Calculated properties

At the PBE level, FeLuNiO4 (R3m) (+2.4% biaxial strain in the (0001) plane) shows a largest spin moment on one atom of 2.957 μB and a mean in-plane stress, positive in tension of 4.183 GPa. At the MACE-MPA-0 (machine-learned potential) level, Mn2TeSe (R-3m) shows a volume of 22 Å³ per atom. According to PET-OMat-S (machine-learned potential), GePdPt (I-4m2) has a lowest optical phonon at the zone centre (negative if imaginary) of 113.6 cm⁻¹. At the PBE+D3(BJ) level, TiSnS4 (P3m1) shows a lattice constant a of 3.529 Å, a lattice constant c of 11.49 Å, a density of 3.950 g/cm³ and a mean distance to the nearest neighbour of 2.497 Å. According to PET-MAD-S 1.6 (machine-learned potential), Ti2NbN3 (C2/m) has a lowest optical phonon at the zone centre (negative if imaginary) of 105.5 cm⁻¹. At the LDA level, ordered Sn0.5Ge0.5 (P63/mmc) (remark: doubtful: it includes the strain energy of another functional's geometry) shows an energy relative to the R-3m structure of 41.43 meV/atom. According to PW91, a freestanding sheet of SSeSn has a calculated band gap of 0.9 eV. At the rSCAN level, O6SnSr2Ti (Pmm2) (remark: doubtful) shows an electron effective mass of 1.08 electron masses.